Computed values

Cu (space group Fm-3m), Al-Si pair (Al on Cu's site and Si on Cu's site), 108-site supercell, 2.70 Å apart, on lattice sites 2.53 Å apart, sharing 4 host neighbours by DFT (r2SCAN) → d_min(Si-Cu) 2.45 angstrom, off-centre shift of silicon relative to its lattice site 0.09 angstrom